Calculated properties

We ran GGA-PBEsol on K2HfTeO6 (space group Fm-3m, No. 225) (uniaxial ε_[001] = +2.4%, ε⊥ = 0) and found that its E_strain is 7.896 meV atom⁻¹ and its uniaxial stress (tension positive) is 7.841 GPa. We ran r²SCAN on CuPt-ordered GaAlAs2 (space group R3m) and found that its cell volume per atom is 23 Å^3/atom.